Computed values

With r2SCAN+rVV10, we obtain for Cs2NbCl6 in Fm-3m a magnetic moment at the Nb site of 0.64 μB. Calculations on YPa2S3 in I4/mmm, #139 with DFT-r2SCAN yield a magnetic moment at the Pa site of 0.18 μB. With DFT-r2SCAN, we obtain for Nb2MoCr in Imma, #74 a magnetic moment at the Cr site of 0.88 μB. Calculations on CoPd4Pt3 in C2/m, #12 with DFT-r2SCAN yield a magnetic moment at the Co site of 2.31 μB. With r2SCAN+U, we obtain for NiP5O14 in P2_1/c, #14 a magnetic moment at the Ni site of 1.80 μB. With DFT-r2SCAN, we obtain for Y6In2Ga in P-62m, #189 a magnetic moment at the In site of -0.08 μB and a magnetic moment at the Ga site of -0.09 μB. Calculations on KCrGeSe3 in P21/m with r2SCAN+rVV10 yield a magnetic moment at the Cr site of 2.92 μB. With DFT-r2SCAN, we obtain for K3CdF6 in P-1, #2 a magnetic moment at the Cd site of 0.22 μB. With r2SCAN+U, we obtain for CaFePoO6 in P-31c, #163 a magnetic moment at the Fe site of 3.35 μB. Calculations on RaRu2Xe5F22 in Fmmm, #69 with DFT-r2SCAN yield a magnetic moment at the Ru site of 1.62 μB. Calculations on FePd5 in P-62m, #189 with DFT-r2SCAN yield a magnetic moment at the Fe site of 3.60 μB. Calculations on MnAuInTe3 in Pnma, #62 with r2SCAN+rVV10 yield a magnetic moment at the Mn site of 4.13 μB. Calculations on Ba2AuF6 in Cmce, #64 with DFT-r2SCAN yield a magnetic moment at the Au site of 0.56 μB. Calculations on TlIn2NpI6 in R3 with r2SCAN+U yield a magnetic moment at the Np site of 3.87 μB. With DFT-r2SCAN, we obtain for La5CoGa in C2/c, #15 a magnetic moment at the Co site of 0.04 μB. With r2SCAN+rVV10, we obtain for CsZnUS3 in Cmcm, #63 a magnetic moment at the U site of 2.62 μB. Calculations on NiCrN2 in I-42d, #122 with DFT-r2SCAN yield a magnetic moment at the Ni site of 1.22 μB, a magnetic moment at the Cr site of -1.42 μB and a magnetic moment at the N site of 0.23 μB. With DFT-r2SCAN, we obtain for RbFeCrS3 in P2_1/m, #11 a magnetic moment at the Fe site of 3.20 μB and a magnetic moment at the Cr site of -2.70 μB. With DFT-r2SCAN, we obtain for Sc2Al in P6_3/mmc, #194 a magnetic moment at the Al site of -0.04 μB. Calculations on Cs3Ce3SnSe8 in R-3m, #166 with r2SCAN+rVV10 yield a magnetic moment at the Ce site of 0.81 μB. Calculations on Zr2PtAuAl2 in P-6m2, #187 with DFT-r2SCAN yield a magnetic moment at the Zr site of 0.32 μB, a magnetic moment at the Pt site of 0.08 μB and a magnetic moment at the Au site of 0.04 μB. With DFT-r2SCAN, we obtain for W4Fe2C in Fd-3m, #227 a magnetic moment at the Fe site of 2.29 μB. With DFT-r2SCAN, we obtain for Mn3Cr3Se8 in R-3m, #166 a magnetic moment at the Cr site of 3.06 μB. With DFT-r2SCAN, we obtain for Zr3CoNiIrAl3 in P-6 a magnetic moment at the Zr site of -0.05 μB and a magnetic moment at the Co site of 0.98 μB. Calculations on Sr7CaIr2O12 in R32, #155 with DFT-r2SCAN yield a magnetic moment at the Ir site of 0.47 μB. Calculations on Co3Ni in P6_3/mmc, #194 with DFT-r2SCAN yield a magnetic moment at the Co site of 1.94 μB and a magnetic moment at the Ni site of 0.71 μB. Calculations on LaScNi17 in R3m, #160 with DFT-r2SCAN yield a magnetic moment at the La site of -0.11 μB and a magnetic moment at the Sc site of -0.14 μB. With DFT-r2SCAN, we obtain for WCr2Al in Fm-3m, #225 a magnetic moment at the W site of -0.70 μB, a magnetic moment at the Cr site of 1.87 μB and a magnetic moment at the Al site of -0.03 μB. Calculations on Sc13Ag2 in P-1, #2 with DFT-r2SCAN yield a magnetic moment at the Ag site of 0.04 μB. With DFT-r2SCAN, we obtain for CaCuRhO4 in Imma, #74 a magnetic moment at the Cu site of 0.37 μB and a magnetic moment at the Rh site of -0.30 μB. With DFT-r2SCAN, we obtain for Na3CrV2Se6 in C2/m, #12 a magnetic moment at the Cr site of 2.99 μB and a magnetic moment at the V site of 1.89 μB. With r2SCAN+rVV10, we obtain for VSI in P2_1/m, #11 a magnetic moment at the V site of 1.81 μB, a magnetic moment at the S site of -0.11 μB and a magnetic moment at the I site of -0.05 μB.